{"compound": "trigonal ordered W0.5Mo0.5Al5", "space_group": "P312", "system": "aluminum-site lead (Pb(Al)) (site 3 of 5), site fraction 1/30", "method": "DFT-PBE", "remark": "doubtful: it includes the strain energy of another functional's geometry", "substitutional energy [eV]": 2.6}
{"compound": "tetragonal ZnSe", "space_group": "I-4m2", "system": "selenium-site phosphorus (P(Se)), doped at 1 in 16, biaxially strained by -1% in the (001) plane", "method": "PET-MAD-S 1.6+D3(BJ) (machine-learned potential)", "substitutional energy [eV]": 1.7}
{"compound": "hcp Ag", "system": "substitutional boron (B(Ag)), site fraction 1/36", "method": "DFT-PBEsol", "remark": "doubtful", "substitutional energy [eV]": 2.8}
{"compound": "tetragonal YSc2InN4", "space_group": "I4/mmm", "system": "scandium-site tin (Sn(Sc)), site fraction 1/8", "method": "PET-MAD-S 1.6 (machine-learned potential)", "substitutional energy [eV]": 4.9}
{"compound": "monoclinic ordered Ge0.4Si0.6", "space_group": "Cm", "system": "silicon-site aluminum (Al(Si)) (site 4 of 6), site fraction 1/18", "method": "DFT-PBEsol", "substitutional energy [eV]": 0.7}
{"compound": "cubic Laves phase HfZn2", "system": "hafnium-site titanium (Ti(Hf)), site fraction 1/8", "method": "PET-OMat-S (machine-learned potential)", "substitutional energy [eV]": 0.0}
{"compound": "orthorhombic KBa4Sb3O", "space_group": "Fmmm", "system": "barium-site lanthanum (La(Ba)), site fraction 1/16", "method": "r2SCAN+D3(BJ)", "remark": "doubtful: it includes the strain energy of another functional's geometry", "substitutional energy [eV]": 0.0}
{"compound": "GaAl2N3", "space_group": "Cm", "system": "Pb substituting for Al (site 4 of 4), 1 in 12", "method": "DFT (LDA)", "remark": "doubtful: it includes the strain energy of another functional's geometry", "substitutional energy [eV]": 6.5}
{"compound": "trigonal SnSi11", "space_group": "P3m1", "system": "silicon-site antimony (Sb(Si)) (site 7 of 11), site fraction 1/44", "method": "LAK", "remark": "doubtful: it includes the strain energy of another functional's geometry", "substitutional energy [eV]": 1.3}
{"compound": "cubic Na3Bi", "space_group": "Fm-3m", "system": "bismuth-site tellurium (Te(Bi)), site fraction 1/8", "method": "PBE+D3", "substitutional energy [eV]": -1.0}
{"compound": "monoclinic ordered YTa0.5Nb0.5O4", "space_group": "C2", "system": "oxygen-site phosphorus (P(O)) (site 1 of 4), site fraction 1/16", "method": "DFT-PBEsol", "substitutional energy [eV]": 7.5}
{"compound": "FePtNi6", "space_group": "Fm-3m", "system": "Co substituting for Pt, 1 in 4", "method": "MACE-MPA-0 (machine-learned potential)", "substitutional energy [eV]": 0.2}